First-principles data

Co on Al's site in zinc-blende AlAs (F-43m) (charge -1, 3 unpaired electrons, no free-carrier scattering, 1e20 defects/cm³) was studied in HSE06 (partly with r2SCAN force constants) + T-matrix and Boltzmann transport (remark: the same calculation in r2SCAN missed its lab check on dopants that give free carriers; the defect's scattering is probably a little low; leaves out scattering by the defect's spin or reorientation), where its lattice thermal conductivity κL at 300 K including only the force-constant perturbation of the defect equals 75.9 W/(m K).

Within PBEsol (partly with r2SCAN force constants) + T-matrix and Boltzmann transport, Au_{C} in 3C-CSi (F-43m) (net charge +3 per defect, number density 1 x 10^20/cm^3, scattering by free charge carriers excluded) (remark: the same calculation in r2SCAN missed its lab check on dopants that give free carriers; from a small supercell, whose images affect the defect strongly) is found to have a lattice thermal conductivity κL at 300 K in the mass-only approximation for defect scattering of 153 W/(m K).